According to HISS, a Sb dopant on an Al site in corundum (alumina) (net spin 1 μB at charge -1 and 0 μB at charge -2) (remark: such values missed their lab check) has a reorganization energy in charge state -1, from the optimized geometry of charge state -2 of 1.67 eV, an electron–phonon coupling strength (Huang–Rhys factor) in charge state -1, from the geometry of charge state -2 of 35, an effective mode energy in charge state -1, one-dimensional -1/-2 configuration coordinate of 41 meV, a reorganization energy in charge state -2, from the optimized geometry of charge state -1 of 1.59 eV, an electron–phonon coupling strength (Huang–Rhys factor) in charge state -2, from the geometry of charge state -1 of 32 and an effective mode energy in charge state -2, one-dimensional -1/-2 configuration coordinate of 42 meV.